Simulation summary

## amorphous In-Zn oxide (In:Zn = 1:5), Zn atom (bonded to 5 O at 1.95 to 2.49 Å), defect-free, quenched sample 6
DFT (r2SCAN) results
remark: such values missed their lab check; a learned potential made the glass; the sign means little, as η is near 1
quadrupole coupling C_Q of ⁶⁷Zn: 16.5 MHz
field-gradient asymmetry η: 0.92

## amorphous ternary oxide containing gallium and zinc in a mole ratio of 1 to 2, Zn atom (bonded to 3 O; 3.89 Å from the defect) at interstitial H (charge +1; as a hydroxyl; nearest metals Zn at 2.3 Å, Zn at 2.4 Å, Ga at 2.6 Å, Zn at 2.7 Å and Zn at 3.1 Å)
LAK on r2SCAN geometries results
remark: such values missed their lab check; a learned potential made the glass; includes a lasting rearrangement of the glass
quadrupole coupling C_Q of ⁶⁷Zn: 53.5 MHz

## amorphous ternary oxide containing indium and zinc in a mole ratio of 1 to 2, Zn atom (bonded to 4 O; 3.93 Å from the defect) at interstitial H (charge +1; as a hydroxyl; nearest metals Zn at 2.4 Å, Zn at 2.4 Å, Zn at 2.5 Å, Zn at 2.6 Å and In at 2.6 Å)
DFT (r2SCAN) results
remark: such values missed their lab check; a learned potential made the glass
quadrupole coupling C_Q of ⁶⁷Zn: 6.8 MHz
field-gradient asymmetry η: 0.78

## amorphous ternary oxide containing indium and zinc in a mole ratio of 1 to 3, Zn atom (bonded to 4 O; 1.95 Å from the defect) at an O vacancy (charge +2; the missing O was bonded to 1 In and 4 Zn; nearest metals Zn at 2.0 Å, Zn at 2.1 Å, Zn at 2.3 Å, In at 2.4 Å and Zn at 3.0 Å)
LAK on r2SCAN geometries results
remark: such values missed their lab check; a learned potential made the glass; includes a lasting rearrangement of the glass
quadrupole coupling C_Q of ⁶⁷Zn: -21.0 MHz